## HfO2:(Sr,W) in the polar Pca2₁ phase, on 3.12% and 3.12% of cation sites respectively, stress-free, one quasi-random Hf30SrWO64 cell
r²SCAN+rVV10 results
Z*(Sr), mean: 2.65 e
Z*(Hf), mean: 5.22 e
Z*(W), mean: 6.65 e
Z*(O), mean: -2.59 e

## Sr-doped monoclinic ZrO2 (P21/c) with 3.12% of cation sites doped, charge-compensating O vacancies on 1.56% of O sites and uncompensated O vacancies on a further 1.56%, stress-free, one quasi-random Zr31SrO62 cell
r²SCAN+rVV10 results
Z*(Sr), mean: 2.38 e
Z*(Zr), mean: 5.23 e
Z*(O), mean: -2.66 e